| crystal | symmetry | system | method | remark | result |
|---|---|---|---|---|---|
| Ru2PtAl3 | P2/m, No. 10 | - | SCAN | - | average DOS within approximately ±0.4 eV of the Fermi level 0.332 states/eV per atom |
| Mn3FeCo2Ni2 | C222, No. 21 | - | PBEsol | doubtful | average DOS within approximately ±0.4 eV of the Fermi level 1.112 states/eV per atom; spin polarisation in the vicinity of the Fermi level -27.91 %; Voigt–Reuss–Hill shear modulus 124.8 GPa; isotropic Young's modulus in the Voigt–Reuss–Hill (VRH) scheme 308.1 GPa; maximum zone-centre vibrational frequency of the computational cell 290.3 1/cm; maximum atom-resolved spin moment 2.459 μB |
| Co3NiSi8 | Pm-3m, No. 221 | +1.5% (110) biaxial strain | r2SCAN | - | average DOS within approximately ±0.4 eV of the Fermi level 0.281 states/eV per atom; E_strain 5.630 meV per atom; mean in-plane stress (negative in compression) 4.625 GPa |
| Mg4PdAu3Al2 | C2 | - | r2SCAN | - | average DOS within approximately ±0.4 eV of the Fermi level 0.313 states/eV per atom |
| NbCo2Si2 | I4/mmm | - | LDA (VWN) | - | average DOS within approximately ±0.4 eV of the Fermi level 0.607 states/eV per atom |
| PtAu2Zn | Cmm2 | - | r2SCAN | - | average DOS within approximately ±0.4 eV of the Fermi level 0.285 states/eV per atom |
| Zr2N | P42/mnm, No. 136 | - | r2SCAN+SOC | - | average DOS within approximately ±0.4 eV of the Fermi level 0.462 states/eV per atom |
| L12 PtCu3 | - | - | r2SCAN+D3(BJ)-ATM+SOC | - | average DOS within approximately ±0.4 eV of the Fermi level 0.454 states/eV per atom |
| NbAu | P4/mmm, No. 123 | - | LDA | - | average DOS within approximately ±0.4 eV of the Fermi level 0.890 states/eV per atom |
| Y10PN | P2/m, No. 10 | +1% (001) biaxial strain | HISS | - | average DOS within approximately ±0.4 eV of the Fermi level 1.005 states/eV per atom; E_strain 2.458 meV per atom; mean in-plane stress (negative in compression) 1.252 GPa |
| Zr2Ti4CuAgN2 | I4/mmm, No. 139 | - | r2SCAN | - | average DOS within approximately ±0.4 eV of the Fermi level 0.720 states/eV per atom; maximum zone-centre vibrational frequency of the computational cell 640.9 1/cm |
| Sc2PdZn | Immm, No. 71 | - | LDA | - | average DOS within approximately ±0.4 eV of the Fermi level 0.788 states/eV per atom |